Within r²SCAN+D3(BJ), the (110) surface plane of YSc2Pd3 (P4/mmm) (slab thickness = 7.1 Å) is found to have a density of states N(E) averaged over approximately EF ± 0.2 eV of 0.654 states/eV per atom.
Within HSE06, the (100) surface plane of HfAuAg (P4/nmm) (slab thickness = 8.6 Å) is found to have a density of states N(E) averaged over approximately EF ± 0.2 eV of 0.496 states/eV per atom.
Within HSE12s, the (001) surface plane of Ti3Ni (Cmcm) (slab thickness = 8.2 Å) is found to have a density of states N(E) averaged over approximately EF ± 0.2 eV of 0.968 states/eV per atom.
The (11-20) surface of BaAgZn2 (R-3m) (6.7 Å film) was studied in MS-PBEl, where its density of states N(E) averaged over approximately EF ± 0.2 eV equals 0.673 states/eV per atom.